Within ωB97M(2)//PBE0-D3(BJ), the gas-phase reaction Ir(C5Me5)(CO)2 + H2 → IrH(CO)2 + C5Me5H (remark: not checked against measurements; the saddle lies below the separated products; oxidative addition wasn't searched) is found to have an apparent enthalpy barrier of the single step at 298 K, relative to infinitely separated reactants of 172.1 kJ/mol.

the gas-phase protolysis Mo(CH2CHCH2)Cp(CO)2 + N2H4 → Mo(CH2CHCH2)(NH2NH)(CO)2 + CpH was studied in ωB97M-V//ωB97X-D3(BJ) (remark: this method missed its lab check on activation energies), where its activation enthalpy at 298 K relative to the separated reactants on the singlet surface equals 146.9 kJ/mol.

Within ωB97M-V//PBE0-D3(BJ), the gas-phase reaction Sn(OMe)4 → SnH(OMe)3 + HCHO (remark: not checked against measurements) is found to have an enthalpy of activation at 298 K (one step) of 206.7 kJ/mol, a Gibbs free energy of activation at 298 K and 1 bar (one step) of 211 kJ/mol, a Gibbs free energy of activation at 500 K and 1 bar (one step) of 212 kJ/mol and a Gibbs free energy of activation at 700 K and 1 bar (one step) of 213 kJ/mol.

the gas-phase reaction B(OtBu)3 → B(OH)(OtBu)2 + Me2C=CH2 was studied in PBE0-D3(BJ) (remark: not checked against measurements), where its enthalpy of activation at 298 K (one step) equals 232.3 kJ/mol and its entropy change from reactants to transition state at 298 K and 1 bar, one step equals 31 J/(mol K).